Calculated properties

rhombohedral Sr3PbNiO6 (R-3c, No. 167) | r²SCAN | ρ 6.72 g cm⁻³ | decomposition energy (negative if stable) 0 meV atom⁻¹ | cohesive energy E_c 4.93 eV atom⁻¹
tetragonal zirconium orthosilicate (I41/amd, No. 141) | r²SCAN+rVV10 | magnetic moment per atom 0.0 Bohr magnetons per atom